First-principles data

* InGaZnO4 (amorphous, low density, 5.24 g/cm³), O atom (neighbours Zn at 1.89 Å (which has 3 O), In at 2.11 Å (5 O), In at 2.17 Å (5 O); 2.7 Å from the defect) at an O vacancy (charge 0; the missing O was bonded to 2 Ga and 1 Zn; nearest metals Ga at 1.4 Å, Ga at 1.6 Å, Zn at 2.2 Å, Ga at 3.3 Å and In at 3.3 Å), 1 eV broadening, energies calibrated against the measured ZnO peak: r2SCAN with half a core hole (remark: such values missed their lab check; a learned potential made the glass) E_onset (O K-edge, σ = 0.25 Mb) 531.28 eV, O K-edge absorption centroid position in the 528–548 eV window 538.25 eV, O K-edge NEXAFS peak position (1st of 3) 533.3 eV, energy of the 2nd of 3 maxima in the oxygen K-edge X-ray absorption spectrum 536.4 eV, hν at O K-edge XAS peak 3 of 3 545.1 eV